First-principles data

Sb/Ru(0001) (single adatom, B step, triangular microfacet) was studied in r²SCAN+rVV10 (remark: not checked against measurements; the slab's magnetism may be an artefact), where its adsorption energy at the step foot, relative to the free atom (negative = bound) equals -5.341 eV.

Within RPBE, a Ru monomer at a close-packed step on Ni(100) (remark: the same calculation in r2SCAN+rVV10 missed its lab check on metal adatoms; the adatom is metastable, as it's lower once it enters or rearranges the surface) is found to have an adsorption energy at the step foot, relative to the free atom (negative = bound) of -4.927 eV.

Within DFT (PBEsol), Ag/Rh(111) (single adatom, B step, triangular microfacet) (remark: the same calculation in r2SCAN+rVV10 missed its lab check on metal adatoms) is found to have an adsorption energy at the step foot, relative to the free atom (negative = bound) of -3.340 eV.

Within RPBE, a single Fe adatom at a type-A step edge (square microfacet) of Re(0001) (remark: the same calculation in r2SCAN+rVV10 missed its lab check on metal adatoms) is found to have an adsorption energy at the step foot, relative to the free atom (negative = bound) of -4.542 eV.

Within RPBE, a single Zn adatom at a close-packed step of fcc Co(100) (remark: the same calculation in r2SCAN+rVV10 missed its lab check on metal adatoms) is found to have an adsorption energy at the step foot, relative to the free atom (negative = bound) of -1.397 eV.

Within r²SCAN+rVV10, a single Pd adatom at an A step (with a square microfacet) of Cu(111) (remark: this method missed its lab check on metal adatoms) is found to have an adsorption energy at the step foot, relative to the free atom (negative = bound) of -4.486 eV.

Within RPBE, a single Ag adatom at a type-A step edge (square microfacet) of Pt(111) (remark: the same calculation in r2SCAN+rVV10 missed its lab check on metal adatoms) is found to have an adsorption energy at the step foot, relative to the free atom (negative = bound) of -2.504 eV.

Within RPBE, a single Fe adatom at a type-A step edge (square microfacet) of Os(0001) (remark: the same calculation in r2SCAN+rVV10 missed its lab check on metal adatoms) is found to have an adsorption energy at the step foot, relative to the free atom (negative = bound) of -4.842 eV.

Within r²SCAN+rVV10, In/Pd(111) (single adatom, B step, triangular microfacet) (remark: this method missed its lab check on metal adatoms; the slab's magnetism may be an artefact) is found to have an adsorption energy at the step foot, relative to the free atom (negative = bound) of -4.721 eV.

Sb/Au(111) (single adatom, B step, triangular microfacet) was studied in RPBE (remark: not checked against measurements), where its adsorption energy at the step foot, relative to the free atom (negative = bound) equals -2.851 eV.

Ir/Hf(0001) (single adatom, B step, triangular microfacet) was studied in r²SCAN+rVV10 (remark: this method missed its lab check on metal adatoms; the adatom is metastable, as it's lower once it enters or rearranges the surface; the slab's magnetism may be an artefact), where its adsorption energy at the step foot, relative to the free atom (negative = bound) equals -9.247 eV.

Within r²SCAN+rVV10, a Mg monomer at a close-packed step on Ir(100) (remark: this method missed its lab check on metal adatoms) is found to have an adsorption energy at the step foot, relative to the free atom (negative = bound) of -4.208 eV.

Within RPBE, a Hf monomer at a close-packed step on Al(100) (remark: the same calculation in r2SCAN+rVV10 missed its lab check on metal adatoms; the adatom is metastable, as it's lower once it enters or rearranges the surface) is found to have an adsorption energy at the step foot, relative to the free atom (negative = bound) of -4.644 eV.

Within RPBE, a single Zn adatom at a B step (with a triangular microfacet) of Zn(0001) (remark: the same calculation in r2SCAN+rVV10 missed its lab check on metal adatoms) is found to have an adsorption energy at the step foot, relative to the free atom (negative = bound) of -0.43 eV.